First-principles data

| formula | symmetry | method | density of states within about 0.4 eV of the Fermi level [states/eV per atom] |
|---|---|---|---|
| AlCuPt$_2$W$_2$ | P2$_1$/m | GGA-PBEsol | 0.535 |